{"formula": "perovskite cell of 8 BaTiO3 units with 1 of its titanium atoms replaced by carbon", "case": "R3m symmetry, under stress-free conditions", "xc": "r2SCAN+rVV10", "remark": "not checked against measurements; functionals give different forms of the perovskite cell", "largest deviation of O from its ideal lattice site [Å]": 0.34}
{"formula": "perovskite cell of 8 BaZrO3 units with 2 of its zirconium atoms replaced by tin", "case": "one quasirandom arrangement, vanishing stress tensor, sp. gr. P4/mmm", "xc": "r2SCAN+rVV10", "remark": "not checked against measurements; its symmetry isn't settled", "largest deviation of O from its ideal lattice site [Å]": 0.02}
{"formula": "(Pb, Ta) co-doped rutile TiO2 with 1 Pb and 2 Ta on Ti sites in 16 formula units", "case": "most stable configuration found, fully relaxed cell, P1 symmetry", "xc": "r2SCAN+rVV10", "remark": "not checked against measurements; the rutile cell can't hold a distortion that may lower it", "largest deviation of O from its ideal lattice site [Å]": 0.46}
{"formula": "La/V co-substituted anatase TiO2 with 1 La and 1 V on the Ti sublattice per 16 f.u.", "case": "most stable configuration found, fully relaxed cell, P1 symmetry", "xc": "r2SCAN+rVV10", "remark": "not checked against measurements", "largest deviation of O from its ideal lattice site [Å]": 0.89}